compound & space group & system & method & remark & result \\
\hline
tetragonal LaCuIrGe$_{2}$ (lanthanum copper iridium germanide) & I$\bar{4}$m2 & (100) slab, 6.3 Å film & rev-vdW-DF2 & - & D(E) averaged from about 0.2 eV below to about 0.2 eV above E$_{F}$ 0.464 states/eV per atom \\
PdCuGa & I4mm & (100) surface, 7.7 Å film & BEEF-vdW & - & D(E) averaged from about 0.2 eV below to about 0.2 eV above E$_{F}$ 0.497 states/eV per atom \\
MoCr intermetallic & - & thin film exposing the (110) face, about 10 Å thick, with Fe for the outermost Cr & WC & - & D(E) averaged from about 0.2 eV below to about 0.2 eV above E$_{F}$ 0.968 states/eV per atom; DOS spin polarization near E$_{F}$ 1.60 % \\
tetragonal Mn$_{2}$CrCGe (100) & I4/mcm & 10.4 Å film & HSE03 & - & D(E) averaged from about 0.2 eV below to about 0.2 eV above E$_{F}$ 0.393 states/eV per atom; DOS spin polarization near E$_{F}$ -8.91 %; highest spin magnetic moment among all atomic sites 3.244 Bohr magnetons \\
tetragonal HfPt$_{2}$Au intermetallic & P4/mmm & - & r2SCAN+SOC & - & D(E) averaged from about 0.2 eV below to about 0.2 eV above E$_{F}$ 0.257 states/eV per atom; average band velocity magnitude at E$_{F}$ 7.366 10⁵ m/s \\
orthorhombic Pd$_{6}$CuAl$_{2}$ intermetallic & Fmmm & (100) slab, 4.0 Å film & BLYP & doubtful & D(E) averaged from about 0.2 eV below to about 0.2 eV above E$_{F}$ 0.506 states/eV per atom \\
NpPd2Ge2 & I4/mmm & (100) surface, 4.1 Å film & DFT-HSE06 & - & D(E) averaged from about 0.2 eV below to about 0.2 eV above E$_{F}$ 0.534 states/eV per atom; DOS spin polarization near E$_{F}$ 9.83 %; highest spin magnetic moment among all atomic sites 3.798 Bohr magnetons \\
PtVMoSe6 & Cm & sheet, 2 layers & r2SCAN+rVV10 & - & D(E) averaged from about 0.2 eV below to about 0.2 eV above E$_{F}$ 0.407 states/eV per atom \\
La2RuPd & Fm-3m & - & r2SCAN-L & - & D(E) averaged from about 0.2 eV below to about 0.2 eV above E$_{F}$ 0.598 states/eV per atom; average band velocity magnitude at E$_{F}$ 3.634 10⁵ m/s \\
tetragonal Sc$_{5}$In$_{2}$Al intermetallic & I4/mmm & (100) slab, 11.1 Å film & HISS & - & D(E) averaged from about 0.2 eV below to about 0.2 eV above E$_{F}$ 0.770 states/eV per atom \\
tetragonal Ca$_{2}$LaCu intermetallic & P4mm & (110) slab, 5.1 Å film & DFT-PBEsol & - & D(E) averaged from about 0.2 eV below to about 0.2 eV above E$_{F}$ 0.991 states/eV per atom \\
trigonal La$_{2}$Pd$_{6}$Al intermetallic & P$\bar{3}$m1 & (10$\bar{1}$0) slab, 19.8 Å film & r2SCAN+SOC & - & D(E) averaged from about 0.2 eV below to about 0.2 eV above E$_{F}$ 0.344 states/eV per atom \\
Ru$_{3}$Ir$_{2}$NiAl$_{2}$ intermetallic & - & thin film exposing the (110) face, about 8 Å thick (on the ordered crystal's own axes), with Ga for the outermost Al & DFT-r2SCAN & - & D(E) averaged from about 0.2 eV below to about 0.2 eV above E$_{F}$ 0.987 states/eV per atom \\
orthorhombic NbCoAs (niobium cobalt arsenide) & Pnma & (010) slab, 5.6 Å film & DFT-HSE06 & - & D(E) averaged from about 0.2 eV below to about 0.2 eV above E$_{F}$ 0.460 states/eV per atom \\
tetragonal Y$_{2}$Pt$_{2}$Sn intermetallic & P4/mbm & (100) slab, 3.8 Å film & r2SCAN+SOC & doubtful & D(E) averaged from about 0.2 eV below to about 0.2 eV above E$_{F}$ 0.536 states/eV per atom \\
tetragonal Sc$_{2}$HfCu intermetallic & P4/mmm & (110) slab, 8.9 Å film & TASK & - & D(E) averaged from about 0.2 eV below to about 0.2 eV above E$_{F}$ 0.945 states/eV per atom \\
Fe5CoNi4 & - & (110) film, about 8 Å thick ({310} on the underlying tetragonal axes), with Pt for the outermost Fe & DFT-PBEsol & - & D(E) averaged from about 0.2 eV below to about 0.2 eV above E$_{F}$ 0.939 states/eV per atom; DOS spin polarization near E$_{F}$ -56.72 %; highest spin magnetic moment among all atomic sites 2.892 Bohr magnetons \\
hexagonal La$_{2}$Zn$_{6}$Ge$_{3}$ (lanthanum zinc germanide) & P$\bar{6}$2m & (10$\bar{1}$0) slab, 6.6 Å film & r2SCAN+SOC & doubtful & D(E) averaged from about 0.2 eV below to about 0.2 eV above E$_{F}$ 0.392 states/eV per atom \\
ScPt intermetallic & - & thin film exposing the (110) face, about 14 Å thick & GAM & - & D(E) averaged from about 0.2 eV below to about 0.2 eV above E$_{F}$ 0.700 states/eV per atom \\
tetragonal Pr$_{2}$BiO$_{2}$ (praseodymium bismuth oxide) & I4/mmm & (100) slab, 5.9 Å film & DFT-PBEsol & doubtful & D(E) averaged from about 0.2 eV below to about 0.2 eV above E$_{F}$ 2.507 states/eV per atom \\
tetragonal YCo$_{2}$Si$_{2}$ (yttrium cobalt silicide) & I4/mmm & - & DFT-r2SCAN & - & D(E) averaged from about 0.2 eV below to about 0.2 eV above E$_{F}$ 0.474 states/eV per atom \\
tetragonal TiNiSi$_{2}$ (titanium nickel silicide) & P4/nmm & (101) slab, 9.8 Å film & DFT-PBEsol & - & D(E) averaged from about 0.2 eV below to about 0.2 eV above E$_{F}$ 0.724 states/eV per atom \\
tetragonal Mg$_{2}$Zn$_{2}$Al intermetallic & P4/mbm & (100) slab, 9.9 Å film & DFT (LDA) & - & D(E) averaged from about 0.2 eV below to about 0.2 eV above E$_{F}$ 0.425 states/eV per atom \\
orthorhombic plutonium & Fddd & - & v2-sregTM & - & D(E) averaged from about 0.2 eV below to about 0.2 eV above E$_{F}$ 2.055 states/eV per atom; average band velocity magnitude at E$_{F}$ 2.480 10⁵ m/s \\
tetragonal Au$_{2}$Sn intermetallic & I4/mmm & - & SOGGA & - & D(E) averaged from about 0.2 eV below to about 0.2 eV above E$_{F}$ 0.252 states/eV per atom; average band velocity magnitude at E$_{F}$ 11.59 10⁵ m/s \\
hexagonal Ti$_{4}$ZnGeC$_{2}$ (11$\bar{2}$0) & P$\bar{6}$m2 & 6.1 Å film & DFT-HSE06 & - & D(E) averaged from about 0.2 eV below to about 0.2 eV above E$_{F}$ 0.474 states/eV per atom \\
BaRh2Zn2 & I4/mmm & (100) surface, 4.5 Å film & r2SCAN+SOC & doubtful & D(E) averaged from about 0.2 eV below to about 0.2 eV above E$_{F}$ 0.802 states/eV per atom \\
Ca4Pd2N & I4/mmm & - & DFT-PBEsol & - & D(E) averaged from about 0.2 eV below to about 0.2 eV above E$_{F}$ 0.499 states/eV per atom; VRH shear modulus G 20.44 GPa; Hill Young's modulus E$_{H}$ 54.25 GPa; elastic constant C$_{11}$ 100.3 GPa; elastic constant C$_{12}$ 19.15 GPa; elastic constant C$_{13}$ 36.57 GPa \\
AgZn4 & I4/m & (110) surface, 13.0 Å film & DFT (LDA) & - & D(E) averaged from about 0.2 eV below to about 0.2 eV above E$_{F}$ 0.318 states/eV per atom \\
Co3Pt5 & P4/mmm & (110) surface, 9.5 Å film & DFT-HSE06 & doubtful: the cells may be in different spin or electronic states, so their differences needn't come from the stated change & D(E) averaged from about 0.2 eV below to about 0.2 eV above E$_{F}$ 0.273 states/eV per atom; DOS spin polarization near E$_{F}$ -13.37 %; highest spin magnetic moment among all atomic sites 2.560 Bohr magnetons \\
rhombohedral iridium trioxide (11$\bar{2}$0) & R$\bar{3}$c & 4.8 Å film & DFT-HSE06 & - & D(E) averaged from about 0.2 eV below to about 0.2 eV above E$_{F}$ 0.340 states/eV per atom \\
tetragonal Ca$_{2}$BiAs (calcium bismuth arsenide) & P4/mmm & (110) slab, 7.5 Å film & HLE17 & - & D(E) averaged from about 0.2 eV below to about 0.2 eV above E$_{F}$ 0.673 states/eV per atom \\